Calculated properties

Q: What does r2SCAN+rVV10 give for CH₂ on Si(100)-(2×1) bearing an OH–H pair on every dimer in the same-side (non-alternating) arrangement along the row (coverage 0.85 per nm², reacted: its C on 2 Si, inserted into a surface bond, and in the surface 1 Si-Si bond opened) (remark: not checked against measurements; other products may be lower)?
A: The reactive adsorption energy from the gas (negative if exothermic) is -4.87 eV.